{"formula": "monoclinic NiP2", "sg": "C2/c", "xc": "r2SCAN meta-GGA", "incompressibility [GPa]": 120}
{"formula": "tetragonal SrSm2BeO5", "sg": "I4/mcm", "xc": "the free ion's multiplets", "μ_eff (free f ion, 300 K) [μ_B]": 1.6}
{"formula": "V3B2C2", "sg": "R-3m", "xc": "DFT (PBE)", "magnetic moment [μ_B/atom]": 0.00}
{"formula": "tetragonal V3Pd2H3", "sg": "I4/mmm", "xc": "DFT (PBE)", "mass per unit volume [g/cm3]": 7.89, "E_hull (compound itself excluded from the hull) [meV/atom]": 55, "cohesive energy Ec [eV/atom]": 3.97, "density of states at the Fermi energy [per eV per atom]": 0.89}
{"formula": "cubic Ba(PF6)2", "sg": "Pa-3", "xc": "r2SCAN+rVV10", "magnetic moment [μ_B/atom]": 0.00}
{"formula": "orthorhombic Tl2Cu2SnTe4", "sg": "Ibam", "case": "no spin", "xc": "r2SCAN+rVV10", "enthalpy of formation [eV/atom]": -0.19}
{"formula": "hexagonal SrCuAs", "sg": "P63/mmc", "xc": "HSE06 hybrid DFT", "volume [Å3/atom]": 22.6}
{"formula": "TiPdSi", "sg": "Pnma", "xc": "the RPA on formation and cohesion (on PBEsol's orbitals)", "remark": "from hcp Ti", "E_f (RPA) [eV/atom]": -0.86}
{"formula": "monoclinic TaI3Br", "sg": "Cm", "xc": "r2SCAN+rVV10", "enthalpy of formation [eV/atom]": -0.66}
{"formula": "monoclinic CsLiCd3O4", "sg": "Cm", "xc": "evGW0 from r2SCAN", "Eg^dir (evGW₀) [eV]": 2.69}
{"formula": "Zr2Cu2Pb", "sg": "P4/mbm", "xc": "r2SCAN meta-GGA", "mass per unit volume [g/cm3]": 9.25, "E_hull (compound itself excluded from the hull) [meV/atom]": 59, "cohesive energy Ec [eV/atom]": 4.63, "density of states at the Fermi energy [per eV per atom]": 0.46}
{"formula": "rhombohedral NaScS2", "sg": "R-3m", "xc": "DFT (PBE)", "volume [Å3/atom]": 20.4}